| formula | case | functional | remark | result |
|---|---|---|---|---|
| O vacancy with added Cl near the amorphous HfO2/amorphous SiO2 interface | 5.5 Å into the a-HfO2 from interface 1 | r²SCAN | one site in one model; a lower structure may be missing; not checked against measurements | binding energy (positive if bound) relative to a free Cl atom (charge +2 before and after) 1.30 eV; binding energy (positive if bound) relative to a free Cl atom (Fermi level at the VBM of amorphous HfO2) 1.36 eV; binding energy (positive if bound) relative to a free Cl atom (Fermi level at mid-gap of amorphous HfO2) 3.59 eV |
| O vacancy with added Cl near the amorphous ZrO2/amorphous Al2O3 interface | 0.1 Å into the a-Al2O3 from interface 1 | HISS | one site in one model; not checked against measurements | binding energy (positive if bound) relative to a free Cl atom (charge +1 before and after) 4.41 eV; binding energy (positive if bound) relative to a free Cl atom (charge 0 before and after) 3.40 eV; binding energy (positive if bound) relative to a free Cl atom (charge -1 before and after) 2.95 eV; binding energy (positive if bound) relative to a free Cl atom (Fermi level at the CBM of amorphous ZrO2) 2.95 eV |
| Si_2Ge≡Ge• dangling bond with added Cl, near the SiO2/relaxed Si0.5Ge0.5(001) interface | 1.4 Å deep in Si0.5Ge0.5, measured from interface 1 | r²SCAN | one site in one model; the site was built around H, so may be tight; a lower structure may be missing; not checked against measurements | binding energy (positive if bound) relative to a free Cl atom (charge 0 before and after) 2.96 eV; binding energy (positive if bound) relative to a free Cl atom (Fermi level at the VBM of Si0.5Ge0.5) 2.96 eV; binding energy (positive if bound) relative to a free Cl atom (Fermi level at mid-gap of Si0.5Ge0.5) 2.96 eV; binding energy (positive if bound) relative to a free Cl atom (Fermi level at the CBM of Si0.5Ge0.5) 2.74 eV |